First-principles data

Cl<sub>5</sub>FGaTl in P1 by r2SCAN => electron band mass 0.51 m₀
N<sub>2</sub>OScTa in Pmc2<sub>1</sub> by AM05 => electron band mass 0.72 m₀
AlCu<sub>2</sub>InS<sub>4</sub> in I-42m by mBEEF => electron band mass 0.23 m₀
ScInS2 in R3m by BLYP => electron band mass 0.46 m₀